Calculated properties

Formula & Symmetry & Case & Method & Remark & Isotropic hyperfine coupling constant a$_{iso}$ of ⁴³Ca [MHz] & Anisotropic ⁴³Ca hyperfine constant b (A∥ = a + 2b) [MHz] \\
\hline
α-alumina & R-3c, #167 & nearest-neighbor $\mathrm{Ca_{Al}}$–$\mathrm{Ca_{Al}}$ pair, charge -1, spin 1/2, about C1 symmetry, nucleus: Ca with 6 O at 2.08 to 2.34 Å, part of the defect, 2.12 Å from the atom with the most spin & PBEsol on HSE06 geometries & the isotropic part lacks core polarization & -6.27 & -4.58 \\